Calculated properties

r²SCAN+rVV10 run on Zr(NMe2)4 adsorbed on GaN(0001), with NH2 on three in four of the top Ga atoms and NH3 on the rest, intact molecule, surface coverage 0.95 nm^-2 (remark: the slab has an unscreened polarization field) finished: shortest nonbonded Zr···H distance between adsorbate Zr and surface H = 3.18 Å, largest Zr-N bond length change, adsorbed minus free molecule = 0.034 Å, largest C-H bond length change, adsorbed minus free molecule = 0.011 Å